Crystal & Space group & System & Method & Remark & Result \\
\hline
ZrTi3O8 & P2/m & (010) plane strained biaxially by -1% & r2SCAN & - & E(ε) − E(0) 2.622 meV per atom; mean in-plane stress (negative in compression) -3.871 GPa \\
marcasite-type RuAs2 & - & - & SevenNet-l3i5+D3(BJ) (machine-learned potential) & without LO-TO splitting & highest optical phonon frequency at Γ 308 cm^-1 \\
CuIrNiAl & R3m & - & SevenNet-l3i5 (machine-learned potential) & without LO-TO splitting & highest optical phonon frequency at Γ 344 cm^-1 \\
MgIr2Al & Fm-3m & - & PW91 & without LO-TO splitting & highest optical phonon frequency at Γ 363 cm^-1 \\
Ir2NiCuAl4 & Cmmm & - & PET-OMat-S (machine-learned potential) & - & K0 173 GPa \\
Ti2CoP2 & P6_3/mmc & - & PBE & - & mean atomic volume 13.7 Å³/atom \\
LaYO3 & P3m1 & - & B3LYP & - & calculated minimum direct band gap 6.381 eV \\
RuAl4 & C2/m & pressure: 10 GPa & PBE & - & calculated energy gap 0.00 eV \\
Mg3SSeTe & Imm2 & - & PET-OMat-S (machine-learned potential) & - & K0 44 GPa \\
Nb3TiO8 & P-43m & on the lattice of Hf3TiO8 & PBE & - & DOS within ~0.4 eV of EF 0.627 states/eV per atom \\
TaNbSiGe & Pmm2 & - & LDA & - & DOS within ~0.2 eV of EF 0.384 states/eV per atom \\
ScInGa2O6 & R3 & - & PBE & doubtful & harmonic average of the effective mass of holes over crystal directions 1.832 m_0 \\